{"compound": "SbP4TaO10", "space_group": "Pc", "system": "-1.5% biaxial strain in the (010) plane", "method": "MACE-MPA-0 (machine-learned potential)", "atomic volume [Å³/atom]": 15.0}
{"compound": "Al1 As3 B1 Ga1", "space_group": "P6_3mc, No. 186", "method": "r2SCAN+D3(BJ)", "calculated band gap [eV]": 0.00}
{"compound": "O3-NaRhO2", "system": "-3% isotropic strain within the (0001) plane", "method": "PBEsol", "remark": "doubtful", "hole conductivity effective mass (directional harmonic mean) [m_0]": 3.172}
{"compound": "Ni2Pt2GeSi3", "space_group": "Pm", "system": "at 10 GPa", "method": "PBEsol", "longest center-to-vertex distance in the Ni coordination polyhedron [Å]": 2.847, "volume strain εV [%]": -4.745}
{"compound": "Pb2ZrTiO6", "space_group": "P4/mmm", "system": "at 7.5 GPa", "method": "PBE", "volume strain εV [%]": -4.099}
{"compound": "Ge1 O6 Sr2 Ti1", "space_group": "Fm-3m, No. 225", "method": "PBE", "ρ [g/cm³]": 5.499, "mean nearest-neighbour distance [Å]": 2.095, "lattice parameter along the a axis [Å]": 7.792, "Ti-site bond length averaged over the 6 nearest neighbours [Å]": 1.973}
{"compound": "Ge1 Si10 Sn1", "space_group": "Cm, No. 8", "method": "PBEsol", "atomic volume [Å³/atom]": 21.3}
{"compound": "ordered Mg0.5Zn0.5Se", "space_group": "P3m1, No. 156", "method": "PET-OMAD-S+D3(BJ) (machine-learned potential)", "atomic volume [Å³/atom]": 23.4}
{"compound": "AlNbO4", "space_group": "P-4m2", "method": "MACE-MPA-0 (machine-learned potential)", "atomic volume [Å³/atom]": 10.2}
{"compound": "Ge1 Si1 W1", "space_group": "C2/m, No. 12", "system": "(010) in-plane biaxial strain of +2.4%, no out-of-plane cell relaxation", "method": "r2SCAN", "mean nearest-neighbour distance [Å]": 2.647, "shortest Ge nearest-neighbour distance [Å]": 2.658, "longest center-to-vertex distance in the Ge coordination polyhedron [Å]": 2.873}
{"compound": "ordered Zr0.5Ti0.5Si", "space_group": "Cmmm, No. 65", "method": "WC", "remark": "doubtful", "Fermi-surface average of vF [10⁵ m/s]": 3.600}
{"compound": "GeSi6C7", "space_group": "I-4m2", "method": "GFN1-xTB (tight binding)", "hole conductivity effective mass (directional harmonic mean) [m_0]": 0.699}
{"compound": "ordered Hf0.5Ti0.5N", "space_group": "Pmmn, No. 59", "system": "(001) in-plane biaxial strain of -3%, no out-of-plane cell relaxation", "method": "PBE", "mean nearest-neighbour distance [Å]": 2.121, "shortest N nearest-neighbour distance [Å]": 2.098, "longest center-to-vertex distance in the N coordination polyhedron [Å]": 2.246}
{"compound": "HfPdSi2", "space_group": "Pmma", "method": "r2SCAN", "electronic DOS in a window of about ±0.2 eV centered on the Fermi energy [states/eV per atom]": 0.439}
{"compound": "Bi1 O6 Rb1 Ru2", "space_group": "P4/mmm, No. 123", "system": "using the KBiRu2O6 cell parameters", "method": "r2SCAN", "mean nearest-neighbour distance [Å]": 2.098, "Rb-site bond length averaged over the 12 nearest neighbours [Å]": 2.908}
{"compound": "Bi1 I1 In1 Sc1", "space_group": "P-6m2, No. 187", "method": "r2SCAN", "electronic DOS in a window of about ±0.2 eV centered on the Fermi energy [states/eV per atom]": 0.576}
{"compound": "Mn1 Ni4 O8 Zn1", "space_group": "F-43m, No. 216", "method": "PBE+U", "net magnetic moment μ [μ_B/atom]": 0.64}
{"compound": "cesium hexafluorotitanate", "space_group": "P-3m1, No. 164", "system": "-1.5% isotropic strain within the (0001) plane", "method": "WC", "strain energy [meV/atom]": 1.413, "direction-averaged in-plane stress σip (positive for tension) [GPa]": -0.839}
{"compound": "SnGe5Si2", "space_group": "R3m", "system": "at 1.5 GPa", "method": "PBE", "lattice parameter along the a axis [Å]": 4.069, "cell length c [Å]": 39.88, "ρ [g/cm³]": 4.688, "mean nearest-neighbour distance [Å]": 2.450, "shortest Ge nearest-neighbour distance [Å]": 2.466, "longest center-to-vertex distance in the Ge coordination polyhedron [Å]": 2.656}
{"compound": "Sn2S3Se", "space_group": "P3m1", "system": "+3% biaxial strain in the (11-20) plane", "method": "PET-OMat-S+D3(BJ) (machine-learned potential)", "strain energy [meV/atom]": 9.003, "direction-averaged in-plane stress σip (positive for tension) [GPa]": 1.982}
{"compound": "ordered Hf0.5Zr0.5NbO4", "space_group": "P-4m2, No. 115", "system": "+3% isotropic strain within the (001) plane", "method": "LDA", "remark": "doubtful", "electronic DOS in a window of about ±0.4 eV centered on the Fermi energy [states/eV per atom]": 0.496}
{"compound": "Cl2 Li5 N1", "space_group": "R-3m, No. 166", "system": "-1.5% strain applied along the [1-100] axis", "method": "PET-MAD-S 1.6 (machine-learned potential)", "atomic volume [Å³/atom]": 13.5}
{"compound": "Co1 Ru1 Si2", "space_group": "P2_1, No. 4", "method": "r2SCAN", "net magnetic moment μ [μ_B/atom]": 0.25}
{"compound": "O2 Sn1 Zn1", "space_group": "P4mm, No. 99", "method": "LDA", "min. optical phonon freq. at Γ (imag. as negative) [cm-1]": 150.6}
{"compound": "Ni3Cu3Sn2", "space_group": "R-3m", "method": "PBEsol", "electronic DOS in a window of about ±0.2 eV centered on the Fermi energy [states/eV per atom]": 0.435}
{"compound": "Al4 Cu1 W1", "space_group": "Cmme, No. 67", "method": "PBEsol", "calculated band gap [eV]": 0.00}
{"compound": "O8 Ti3 W1", "space_group": "P2/m, No. 10", "system": "shear strain of +2.25% between the [010] and [001] directions", "method": "PBEsol", "mean nearest-neighbour distance [Å]": 1.939, "shortest O nearest-neighbour distance [Å]": 1.907, "longest center-to-vertex distance in the O coordination polyhedron [Å]": 2.023}
{"compound": "C1 N1 Ti2", "space_group": "Pmm2, No. 25", "system": "+1.2% isotropic strain within the (100) plane", "method": "WC", "electronic DOS in a window of about ±0.2 eV centered on the Fermi energy [states/eV per atom]": 0.766, "Fermi-surface average of vF [10⁵ m/s]": 2.183}
{"compound": "ordered W0.5Mo0.5S0.5Te1.5", "space_group": "P3m1, No. 156", "system": "-1% strain applied along the [1-100] axis", "method": "rVV10", "atomic volume [Å³/atom]": 24.2}
{"compound": "hafnia", "space_group": "P4_2/nmc, No. 137", "system": "shear strain of +4.5% between the [001] and [100] directions", "method": "PW91", "strain energy [meV/atom]": 1.091, "τ_shear [GPa]": 0.635}
{"compound": "ordered W0.75Mo0.25O3", "space_group": "Amm2, No. 38", "system": "uniaxial [100] strain of -3%, laterally clamped", "method": "PBEsol", "uniaxial stress (tension positive) [GPa]": -10.39}
{"compound": "Cu1 Ga1 O8 W2", "space_group": "P2, No. 3", "system": "shear strain of +2.25% between the [001] and [010] directions", "method": "HSE06", "calculated minimum vertical band gap [eV]": 1.365}